| compound | symmetry | system | functional | result |
|---|---|---|---|---|
| FeAuZn | P4/nmm, tetragonal | Al dopant on a Fe site, 1 in 8 | PBEsol | density of states within about 0.4 eV of the Fermi energy 0.513 states/eV per atom; electron spin polarization in an energy window around E$_F$ -22.92 %; cell spin magnetic moment 15.17 Bohr magnetons; maximum site-projected spin moment 2.330 Bohr magnetons |
| AuSn | Pnma, orthorhombic | (001) surface, 8.3 Å film | PBEsol | nearest-neighbor distance averaged over all atoms 2.780 Å; extent of the slab's atomic coordinates along the surface normal 5.934 Å; shortest interatomic distance 2.753 Å |